{"formula": "gas-phase reaction of WCl6 with CH3CH(CH3)OH to form W(CH3CH(CH3)O)Cl5 by proton transfer and HCl elimination", "xc": "PW6B95-D3(BJ)//ωB97X-D3(BJ)", "remark": "the same calculation in ωB97M-V missed its lab check on transition metals' reaction enthalpies", "heat of reaction ΔH at 298 K [kJ/mol]": -63.2}
{"formula": "gas-phase reaction Al(acac)(CH3)2 → Al(CH3C(O)CHC(CH2)O)(CH3) + CH4", "case": "acac: acetylacetonate", "xc": "ωB97M(2)//PBE0-D3(BJ)", "remark": "the same calculation in ωB97M-V missed its lab check", "ΔH_rxn at 298 K [kJ/mol]": 94.5}
{"formula": "gas-phase reaction Rh(Me-amd)(C2H4)2 + NH3 → Rh(NH2)(C2H4)2 + HMe-amd", "case": "Me-amd: N,N'-dimethylacetamidinato", "xc": "PBE0-D3(BJ)", "remark": "not checked against measurements", "heat of reaction at 298 K (ΔH, negative if exothermic) [kJ/mol]": 123.0, "ΔS of reaction at T = 298 K and p = 1 bar [J/(mol K)]": 30}
{"formula": "gas-phase reaction SiH2(NMe2)2 + NH3 → SiH2(NH2)(NMe2) + HNMe2", "xc": "ωB97M(2)//PBE0-D3(BJ)", "remark": "not checked against measurements", "heat of reaction at 298 K (ΔH, negative if exothermic) [kJ/mol]": 5.8}
{"formula": "gas-phase addition MoO2(acac)2 + H2 → Mo(acac)2(OH)2", "case": "acac: acetylacetonate", "xc": "ωB97M-V//ωB97X-D3(BJ) (ωB97X-V for some structures)", "remark": "not checked against measurements", "heat of reaction ΔH at 298 K [kJ/mol]": -63.5, "reaction Gibbs free energy (T = 100 °C, p = 1 bar) [kJ/mol]": -26.2, "reaction Gibbs free energy (T = 200 °C, p = 1 bar) [kJ/mol]": -15.9, "reaction Gibbs free energy (T = 300 °C, p = 1 bar) [kJ/mol]": -5.6, "reaction Gibbs free energy (T = 400 °C, p = 1 bar) [kJ/mol]": 4.6}
{"formula": "gas-phase reaction Al(N(CH3)2)2Br → AlH(N(CH3)2)Br + CH3NCH2", "xc": "ωB97M(2)//PBE0-D3(BJ)", "remark": "not checked against measurements", "ΔH_rxn at 298 K [kJ/mol]": 165.3}
{"formula": "the gas-phase addition MoOCl4 + HI → Mo(OH)Cl4I", "xc": "r2SCAN-D4//ωB97X-D3(BJ)", "remark": "not checked against measurements", "heat of reaction ΔH at 298 K [kJ/mol]": 56.0}
{"formula": "gas-phase reaction Te(OEt)2 → TeH(OEt) + MeCHO", "xc": "r2SCAN-D4//PBE0-D3(BJ)", "remark": "not checked against measurements", "heat of reaction at 298 K (ΔH, negative if exothermic) [kJ/mol]": 51.1}
{"formula": "the gas-phase reaction Si(iPr)4 → SiH(iPr)3 + propene", "xc": "PBE0-D3(BJ)", "remark": "not checked against measurements", "heat of reaction at 298 K (ΔH, negative if exothermic) [kJ/mol]": 113.8, "ΔS of reaction at T = 298 K and p = 1 bar [J/(mol K)]": 201}
{"formula": "oxidative addition reaction RhCl(CO)2 + H2O → RhH(OH)Cl(CO)2 in the gas phase", "xc": "CCSD(T)//ωB97X-D3(BJ)", "remark": "the same calculation in ωB97M-V missed its lab check on transition metals' reaction enthalpies", "heat of reaction ΔH at 298 K [kJ/mol]": 32.1}
{"formula": "gas-phase formation of NbClF4 and SiCl3F from NbF5 and SiCl4 via ligand exchange", "xc": "CCSD(T)//ωB97X-D3(BJ)", "remark": "not checked against measurements", "heat of reaction ΔH at 298 K [kJ/mol]": -28.4}
{"formula": "gas-phase reaction Rh(MeCp)(chd) → Rh(cyclo[CH2CHCHCHCHCH])(MeCp) + H", "case": "chd: 1,3-cyclohexadiene", "xc": "rev-vdW-DF2//PBE0-D3(BJ)", "remark": "not checked against measurements", "ΔH_rxn at 298 K [kJ/mol]": 339.9}
{"formula": "gas-phase oxidative addition of SiH2Cl2 to Ir(acac)(CO)2 to give IrH(SiHCl2)(acac)(CO)2", "case": "acac: acetylacetonate", "xc": "PW6B95-D3(BJ)//ωB97X-D3(BJ)", "remark": "the same calculation in ωB97M-V missed its lab check on transition metals' reaction enthalpies", "heat of reaction ΔH at 298 K [kJ/mol]": -40.7}
{"formula": "gas-phase reaction vtms → Si(CH2)(CH3)(CHCH2) + CH4", "case": "vtms: vinyltrimethylsilane, SiC5H12", "xc": "optB88-vdW//PBE0-D3(BJ)", "remark": "not checked against measurements", "ΔH_rxn at 298 K [kJ/mol]": 185.8}
{"formula": "the gas-phase ligand exchange TiF4 + Al(CH3)3 → Ti(CH3)F3 + Al(CH3)2F", "xc": "PBE0-D3(BJ)//ωB97X-D3(BJ)", "remark": "not checked against measurements", "heat of reaction ΔH at 298 K [kJ/mol]": -10.6}
{"formula": "gas-phase reaction Al(Me-amd)(C2H5)2 → AlH(Me-amd)(C2H5) + C2H4", "case": "Me-amd: N,N'-dimethylacetamidinate", "xc": "ωB97M(2)//PBE0-D3(BJ)", "remark": "the same calculation in ωB97M-V missed its lab check", "ΔH_rxn at 298 K [kJ/mol]": 120.6}
{"formula": "gas-phase abstraction Rh(acac)3 + H → Rh(CH3C(O)CHC(CH2)O)(acac)2 + H2", "case": "acac: acetylacetonate", "xc": "PBE0-D3(BJ)//ωB97X-D3(BJ)", "remark": "the same calculation in ωB97M-V missed its lab check on transition metals' reaction enthalpies", "heat of reaction ΔH at 298 K [kJ/mol]": -34.5}
{"formula": "the gas-phase reaction IrCl(CO)3 → Ir(CO)3 + Cl", "xc": "ωB97M-V//PBE0-D3(BJ)", "remark": "not checked against measurements", "ΔH_rxn at 298 K [kJ/mol]": 392.3}
{"formula": "gas-phase reaction SiH2Me2 + NH3 → SiHMe2(NH2) + H2", "xc": "ωB97M(2)//PBE0-D3(BJ)", "heat of reaction at 298 K (ΔH, negative if exothermic) [kJ/mol]": -42.1}
{"formula": "the gas-phase reaction PtCl2(CO)2 → PtCl2(CO) + CO", "xc": "ωB97M(2)//PBE0-D3(BJ)", "remark": "not checked against measurements", "ΔH_rxn at 298 K [kJ/mol]": 176.4}
{"formula": "gas-phase reaction Zn(C2H5)I → ZnI + C2H5", "xc": "PBE0-D3(BJ)", "remark": "not checked against measurements", "ΔH_rxn at 298 K [kJ/mol]": 261.4, "molar reaction entropy at 298 K, 1 bar [J/(mol K)]": 171}
{"formula": "the gas-phase reaction H2O + SiCl(OSiH3)3 → HCl + Si(OH)(OSiH3)3", "case": "second reactant: a molecular model of a chloride; surface modeled: silica", "xc": "PBE0-D3(BJ)//ωB97X-D3(BJ)", "remark": "not checked against measurements", "heat of reaction ΔH at 298 K [kJ/mol]": -8.3}
{"formula": "gas-phase reaction Al(CH3CH(CH2)CH3)2(CH2CHCH2) → Al(CH3CH(CH2)CH3)2 + CH2CHCH2", "xc": "PBE0-D3(BJ)", "remark": "not checked against measurements", "ΔH_rxn at 298 K [kJ/mol]": 275.5, "molar reaction entropy at 298 K, 1 bar [J/(mol K)]": 184}
{"formula": "gas-phase conversion of IrH(CO)4 to Ir(SiH3)(CO)4 via silylation by SiH4 with release of H2", "xc": "PW6B95-D3(BJ)//ωB97X-D3(BJ)", "remark": "not checked against measurements", "heat of reaction ΔH at 298 K [kJ/mol]": -24.5}
{"formula": "gas-phase reaction SiMe3(NC4H8) + HF → SiMe3F + pyrrolidine", "case": "NC4H8: pyrrolidino", "xc": "r2SCAN-D4//PBE0-D3(BJ)", "remark": "not checked against measurements", "heat of reaction at 298 K (ΔH, negative if exothermic) [kJ/mol]": -93.8}
{"formula": "gas-phase conversion of BCl3 to BCl2NHNH2 via protonolysis by N2H4 with release of HCl", "xc": "PBE0-D3(BJ)//ωB97X-D3(BJ)", "heat of reaction ΔH at 298 K [kJ/mol]": -61.9}
{"formula": "gas-phase reaction SiH4 + H2S → SiH3(SH) + H2", "xc": "ωB97M-V//PBE0-D3(BJ)", "remark": "not checked against measurements", "heat of reaction at 298 K (ΔH, negative if exothermic) [kJ/mol]": -35.4, "Gibbs free energy change of the reaction at 298 K and 1 bar [kJ/mol]": -33, "Gibbs free energy change of the reaction at 500 K and 1 bar [kJ/mol]": -33, "Gibbs free energy change of the reaction at 700 K and 1 bar [kJ/mol]": -33}
{"formula": "the gas-phase reaction RuCp2 + Si(OH)4 → Ru(OSi(OH)3)Cp + CpH", "case": "second reactant: a molecular model of a silanol, in a model with no Si-H; surface modeled: silica", "xc": "PW6B95-D3(BJ)//ωB97X-D3(BJ)", "remark": "not checked against measurements; the new group bends back onto the metal, which a surface may not allow", "heat of reaction ΔH at 298 K [kJ/mol]": 231.8}
{"formula": "gas-phase reaction InF3 + H2O → InF2(OH) + HF", "xc": "CCSD(T)//PBE0-D3(BJ)", "remark": "not checked against measurements", "heat of reaction at 298 K (ΔH, negative if exothermic) [kJ/mol]": 14.4}
{"formula": "gas-phase reaction Si2Cl6 + NH3 → Si(SiCl3)Cl2(NH2) + HCl", "xc": "PBE0-D3(BJ)", "heat of reaction at 298 K (ΔH, negative if exothermic) [kJ/mol]": 22.9, "ΔS of reaction at T = 298 K and p = 1 bar [J/(mol K)]": 19}
{"formula": "gas-phase reaction Al(CH3O)Cl2 → AlCl2 + CH3O", "xc": "RPBE//PBE0-D3(BJ)", "remark": "not checked against measurements", "ΔH_rxn at 298 K [kJ/mol]": 402.4}
{"formula": "the gas-phase reaction Rh(iPr-amd)3 + H2 → RhH(iPr-amd)2 + HiPr-amd", "case": "iPr-amd: N,N'-diisopropylacetamidinato", "xc": "ωB97M(2)//PBE0-D3(BJ)", "remark": "not checked against measurements", "heat of reaction at 298 K (ΔH, negative if exothermic) [kJ/mol]": 79.8}